With LAK on r2SCAN geometries, we obtain for the P-4m2 phase of Si3Ge with tin substituted for 0.521% of its silicon atoms (1.9×10²⁰ dopants per cm³) (ordered alloy, periodic array of neutral dopants, site beside 2 Si and 2 Ge, at the undoped r2SCAN lattice, site symmetry mm2, no spin-orbit coupling) (remark: not checked against measurements; another form is close in energy, and other methods may prefer it) an energy of the conduction valley at 0.33 of the way from Γ to Z relative to the band edge (undoped host) of 0.156 eV and a change on doping in the energy of the conduction valley at 0.33 of the way from Γ to Z relative to the band edge of 0.001 eV.